DFT results

DFT-HSE06 gives MgLaNO (Pca21) a volume of 15.7 Å³/atom.

r2SCAN+rVV10 predicts that Co$_{3}$PdNi$_{2}$ (P$\bar{6}$m2) has a calculated band gap of 0.00 eV.

SCAN predicts that RuPt$_{2}$O$_{6}$ (P$\bar{3}$1m) has a near-Fermi-level density of states (DOS, window half-width ≈ 0.4 eV) of 0.297 states/eV per atom, a spin polarization near E$_{F}$ of -90.21 % and a maximum local spin moment of 1.393 μB.

DFT-HSE06 predicts that Bi substituting for Mg in MgMoN2 (P63/mmc) (1 in 8) (remark: doubtful: it includes the strain energy of another functional's geometry) has a substitution energy E$_{sub}$ of 8.73 eV.

DFT-HSE06 gives a (100)-oriented Ca$_{3}$HfZr$_{2}$N$_{6}$ surface (C2/m) (14.1 Å slab) a calculated band gap of 1.53 eV.

DFT-r2SCAN gives a neutral Pd-on-Y antisite in Y2PdAg (P4/mmm) (32-atom cell) a mean outward relaxation of the nearest neighbours around the defect of -0.052 Å and a maximum change in position of a host atom of 0.752 Å.

rVV10 predicts that Pt3TeSSe4 (P3m1, trigonal) has a near-Fermi-level density of states (DOS, window half-width ≈ 0.4 eV) of 0.312 states/eV per atom.

rev-vdW-DF2 predicts that W$_{2}$MoSeS$_{3}$Te$_{2}$ (Cm) has an E$_{form}$ of -0.62 eV atom⁻¹.